Computed values

formula; space group; case; theory; result
Hf3Zr3W4N6S8Br4F2; P3, trigonal; -; r2SCAN; formation energy -1.67 eV per atom
Sr2CaNi4; R-3m; (0001) surface, slab: large; RPBE; "adsorption energy of H by RPBE -0.50 eV; adsorption energy of CO by RPBE -0.41 eV; adsorption energy of H less that of CO by RPBE -0.09 eV"
NaBa5(BO3)3Te; I4cm; -; HSE06; volume 18.7 Å³ per atom
Mo4MnSiB2; I4/mcm, tetragonal; -; r2SCAN; "density 8.37 g/cm³; energy above competing phases -6 meV/atom; cohesive energy 5.81 eV/atom; states at Fermi level 0.53 per eV per atom"